Be2Cd2SSe4Zn [Cc], ordered, space group P1, 58% unlike pairs by HSE06 => ΔE relative to the Cm ordered structure (42% unlike pairs) -0.706 meV/atom
MoSSe3Te2W2 [P1], ordered, space group Cm, 17% unlike pairs by optB86b-vdW (remark: doubtful: it includes the strain energy of another functional's geometry) => ΔE relative to the Cm ordered structure (42% unlike pairs) -6.333 meV/atom
As3Ga5NP [P1], ordered, space group Cm, 37% unlike pairs by OFR2 (remark: doubtful: it includes the strain energy of another functional's geometry) => ΔE relative to the Cm ordered structure (42% unlike pairs) 3.756 meV/atom
ordered PbS0.625Se0.375 [Cm], ordered, space group Cm, 50% unlike pairs by HSE06 (remark: doubtful: it includes the strain energy of another functional's geometry) => ΔE relative to the Cm ordered structure (42% unlike pairs) 0.178 meV/atom
Ga2AlB2As5 [P1] by revPBE0 (remark: doubtful: it includes the strain energy of another functional's geometry) => ΔE relative to the Cm ordered structure (42% unlike pairs) -2.451 meV/atom